## TiTaAl2 (Pmmm), at 3 GPa
SevenNet-0 (machine-learned potential) results
remark: without LO-TO splitting
highest phonon wavenumber at q = 0 (without LO–TO splitting): 311 1/cm

## Mn3FeF8 (P2/m)
SevenNet-l3i5 (machine-learned potential) results
remark: without LO-TO splitting
highest phonon wavenumber at q = 0 (without LO–TO splitting): 419 1/cm